Q: What does r2SCAN give for NO3Sc4 (Pm-3m)?
A: The enthalpy of formation is -2.9 eV/atom.

Experiment gives Ca3WO6 (P21/c) a formation enthalpy of -2933 kJ/mol (298 K).
Q: What does r2SCAN+U give for the calcium tungsten oxide Ca3WO6 (R-3)?
A: The enthalpy of formation is -3.1 eV/atom.

Task: estimate the r2SCAN result for ordered Ba0.5Ca0.5Mg2Bi2 (P-3m1).
Answer: enthalpy of formation -0.7 eV/atom

Task: estimate the r2SCAN+rVV10 result for the lanthanum bismuth oxide La3BiO (Pm-3m).
Answer: enthalpy of formation -1.7 eV/atom

Q: What does r2SCAN+D4 give for As2Te2S (R-3m)?
A: The enthalpy of formation is 0.0 eV/atom.

Task: estimate the r2SCAN result for As2Ca3Li2Mg3NaSbTe3 (P31m).
Answer: enthalpy of formation -1.2 eV/atom

Q: What does r2SCAN+D4 give for Cl20FGeNb9O9 (Cm)?
A: The enthalpy of formation is -2.0 eV/atom.

Task: estimate the r2SCAN result for GeO6TeZn (P321).
Answer: enthalpy of formation -1.5 eV/atom

Q: What does r2SCAN give for intermetallic MoIr2 (Pmmn)?
A: The enthalpy of formation is -0.2 eV/atom.

Q: What does r2SCAN+U give for LiBaV2Si4O12 (C2/m)?
A: The enthalpy of formation is -2.9 eV/atom.

Task: estimate the HSE06 result for the potassium titanium molybdenum nitride K2TiMoN4 (Pca21).
Answer: enthalpy of formation -0.8 eV/atom

Task: estimate the r2SCAN result for the lutetium tantalum nitride LuTa2N2 (R-3m).
Answer: enthalpy of formation -1.4 eV/atom

Q: What does r2SCAN+rVV10 give for the silver telluride AgTe (P-3m1)?
A: The enthalpy of formation is 0.1 eV/atom.

Q: What does r2SCAN give for intermetallic La8YCd (P4/m)?
A: The enthalpy of formation is 0.0 eV/atom.

Q: What does r2SCAN+rVV10 give for Al2GaKP4Sn (R3m)?
A: The enthalpy of formation is -0.6 eV/atom.

Q: What does HSEsol give for AlAsCdGe3SSi3 (R3m)?
A: The enthalpy of formation is -0.2 eV/atom.

Q: What does r2SCAN+rVV10 give for F2Mg3O10S6Si4W3 (Cm)?
A: The enthalpy of formation is -2.5 eV/atom.

Q: What does r2SCANh give for the zinc titanium oxide Zn2Ti3O8 (P31c)?
A: The enthalpy of formation is -2.8 eV/atom.

Task: estimate the r2SCAN result for the hafnium platinum indium arsenide Hf2Pt2InAs (I-42d).
Answer: enthalpy of formation -1.0 eV/atom

Q: What does r2SCAN give for CuSbTe2 (R3m)?
A: The enthalpy of formation is -0.1 eV/atom.

Q: What does r2SCAN give for AsLiO4Sr (P63)?
A: The enthalpy of formation is -2.3 eV/atom.

Q: What does r2SCAN give for BiIn7Sb2Te6 (C2)?
A: The enthalpy of formation is -0.4 eV/atom.

Task: estimate the HSE06 result for ZnBe3Se4 (P-43m).
Answer: enthalpy of formation -0.9 eV/atom

Task: estimate the r2SCAN result for CNRe3 (P63mc).
Answer: enthalpy of formation 0.0 eV/atom